Calculated properties

CsK2Ac3Te6 [C2/m] by HISS+SOC -> V/N 43.4 Å³/atom
trigonal Al$_4$GaInP$_6$ [P3m1] by r²SCAN -> V/N 21.3 Å³/atom